First-principles data

cobalt zirconium germanide (Co2ZrGe2) (I4/mmm, #139), (100) slab, 5.7 Å film | r²SCAN+rVV10 | electron work function: 4.6 eV
(010)-oriented intermetallic NbW surface (Cmmm, #65), 9.1 Å film | HSE06 hybrid DFT | electron work function: 4.8 eV